Computed values

We ran rev-vdW-DF2 on adsorbed RhCl(CO)2 on Rh(211) with preadsorbed H at 11.2 atoms/nm² (supercell area of 1.07 nm²) and found that its shortest adsorbate-surface Rh-Rh bond length is 2.69 Å, its d(C_ads–Rh_surf), shortest is 2.06 Å, its d(Cl_ads–Rh_surf), shortest is 2.42 Å, its longest Rh-C bond length in the adsorbate is 2.13 Å, its longest C-O bond length in the adsorbate is 1.18 Å and its internal Rh-Cl bond length of the adsorbate is 2.42 Å.